Crystal  Space group  Theory  Density-of-states mass of conduction electrons [m_e]  Effective density of states in the conduction band at 300 K [cm⁻³]  gap to the next-higher conduction band [eV]  Hole effective mass mp* [m_e]  Hole density-of-states effective mass [m_e]  Nv at 300 K [cm⁻³]
C15H15N5O3Zn  P-1  r2SCAN+rVV10  9.9  7.9e+20  0.06  25  11  9.1e+20
Cs3NaMo2O8  P-3m1  DFT (r2SCAN)  11  8.7e+20  0.00  9.5  11  9.3e+20